DFT results

Compound; Space group; Method; Remark; Result
Ag2CuVTe4; P-42m; r2SCAN; -; direction-averaged hole mass m_h (harmonic mean) 0.598 m₀
Sr2BiSbO6; R-3; PBEsol; -; "direction-averaged hole mass m_h (harmonic mean) 1.187 m₀; VRH shear modulus G 41.54 GPa; modulus of elasticity (Hill average) 112.2 GPa; second-order elastic constant C11 220.1 GPa; second-order elastic constant C12 108.6 GPa"
F2 H1 K3; P-3m1; PBEsol; doubtful; direction-averaged hole mass m_h (harmonic mean) 4.038 m₀
Lu1 O8 V2 Y1; I-4; AM05; -; direction-averaged hole mass m_h (harmonic mean) 2.094 m₀
Al5 In2 Sb7; R3m; r2SCAN; -; "direction-averaged hole mass m_h (harmonic mean) 0.196 m₀; VRH shear modulus G 29.12 GPa; modulus of elasticity (Hill average) 73.59 GPa; second-order elastic constant C11 95.62 GPa; second-order elastic constant C12 32.43 GPa"
AlB2N2P; I-4m2; vdW-DF2; -; "direction-averaged hole mass m_h (harmonic mean) 0.474 m₀; VRH shear modulus G 119.3 GPa; modulus of elasticity (Hill average) 295.8 GPa; second-order elastic constant C11 433.8 GPa; second-order elastic constant C12 19.23 GPa"
HgZn5S4Te2; R3; PBEsol; -; "direction-averaged hole mass m_h (harmonic mean) 0.262 m₀; VRH shear modulus G 26.58 GPa; modulus of elasticity (Hill average) 69.98 GPa; second-order elastic constant C11 101.3 GPa; second-order elastic constant C12 47.84 GPa"
Ge1 H6 K2 O6; R-3; LDA; doubtful; direction-averaged hole mass m_h (harmonic mean) 4.625 m₀
Br2 O1 Sr2; Ibam; r2SCAN; doubtful; direction-averaged hole mass m_h (harmonic mean) 2.492 m₀
Cl1 O6 Pt1 Rb1; P312; r²SCAN+D3(BJ)-ATM; doubtful; direction-averaged hole mass m_h (harmonic mean) 6.522 m₀
Cu2HgSiSTe3; Cm; r2SCAN; doubtful: the gap is so narrow that the bands may be inverted; direction-averaged hole mass m_h (harmonic mean) 0.199 m₀
MgHg2BeTe4; P-4m2; r²SCAN+SOC; -; direction-averaged hole mass m_h (harmonic mean) 0.158 m₀
LiBaBi; P-6m2; PBEsol; -; "direction-averaged hole mass m_h (harmonic mean) 0.077 m₀; VRH shear modulus G 19.92 GPa; modulus of elasticity (Hill average) 48.62 GPa; second-order elastic constant C11 62.58 GPa; second-order elastic constant C12 16.46 GPa"
Be1 Hg1 S2; R3m; TASK; -; direction-averaged hole mass m_h (harmonic mean) 0.515 m₀
Cs1 F4 Na1 Rb2; Imm2; SG4; doubtful; direction-averaged hole mass m_h (harmonic mean) 4.380 m₀
Ag2 Cs2 Hf1 Se4; C222; r2SCAN; -; direction-averaged hole mass m_h (harmonic mean) 0.815 m₀
Bi2 Cd2 Ge1 P2 Si1; C2; HISS; -; direction-averaged hole mass m_h (harmonic mean) 0.084 m₀
K3 S2 Se2 V1; Cmm2; r2SCAN; doubtful; direction-averaged hole mass m_h (harmonic mean) 7.571 m₀
Cd2Al2SiGeN6; P1; r2SCAN; -; "direction-averaged hole mass m_h (harmonic mean) 1.517 m₀; highest Γ-point phonon frequency of the simulation cell 888.9 cm^-1; enthalpy of mixing ΔH_mix from the P21 end members CdAlSiN3 and CdAlGeN3 2.386 meV per atom"
In1 Na1 S2; P-3m1; LMBJ; -; direction-averaged hole mass m_h (harmonic mean) 0.903 m₀
InGa3Al3P7; R3m; r²SCAN-L; -; direction-averaged hole mass m_h (harmonic mean) 0.391 m₀
In1 Se3 Y1; P21/m; r2SCAN; -; "direction-averaged hole mass m_h (harmonic mean) 0.524 m₀; VRH shear modulus G 10.84 GPa; modulus of elasticity (Hill average) 28.48 GPa; Poisson's ratio (Hill) 0.313; polycrystalline longitudinal sound velocity 2.909 km/s"
BaCaGe4O10; P1; vdW-DF3-opt2; doubtful; direction-averaged hole mass m_h (harmonic mean) 3.155 m₀
Mg1 O6 Ta2; C2/m; r2SCAN; doubtful; direction-averaged hole mass m_h (harmonic mean) 2.835 m₀
Ag1 Cd1 H6 Ir1; F-43m; N12; -; "direction-averaged hole mass m_h (harmonic mean) 0.999 m₀; second-order elastic constant C11 97.60 GPa; second-order elastic constant C12 70.10 GPa; second-order elastic constant C44 -7.34 GPa"
Hg4 Mg1 Se4 Te2 Zn1; Cm; r2SCAN; doubtful: the gap is so narrow that the bands may be inverted; direction-averaged hole mass m_h (harmonic mean) 0.095 m₀
Mg1 Ni1 O2; Pmmm; PBEsol; -; "direction-averaged hole mass m_h (harmonic mean) 1.034 m₀; VRH shear modulus G 108.7 GPa; modulus of elasticity (Hill average) 273.7 GPa; max. atomic spin moment m_s 1.288 μ_B; Poisson's ratio (Hill) 0.259; polycrystalline longitudinal sound velocity 7.921 km/s"
Cl1 Cs1 I4 K4; Immm; SCAN+rVV10; -; direction-averaged hole mass m_h (harmonic mean) 1.218 m₀
Lu2 S2 Te1; Immm; PBEsol; -; "direction-averaged hole mass m_h (harmonic mean) 0.292 m₀; VRH shear modulus G 28.23 GPa; modulus of elasticity (Hill average) 71.49 GPa; Poisson's ratio (Hill) 0.266; polycrystalline longitudinal sound velocity 3.663 km/s"
SrCaMgTeO6; Cm; r2SCAN; doubtful; direction-averaged hole mass m_h (harmonic mean) 1.830 m₀
In1 O1 Se2 Y1; P4/nmm; HSE06; doubtful; direction-averaged hole mass m_h (harmonic mean) 0.796 m₀
Ag2 Se2 Sr1; I4/mmm; MS0; -; "direction-averaged hole mass m_h (harmonic mean) 0.472 m₀; median energy of optical transitions 4.274 eV"